DFT results

| Crystal | Space group | Case | Functional | Magnetic moment [μB/atom] |
|---|---|---|---|---|
| Fe2CaAs2 | I4/mmm | at the lattice parameters of CaPd2As2 | RPBE | 0.62 |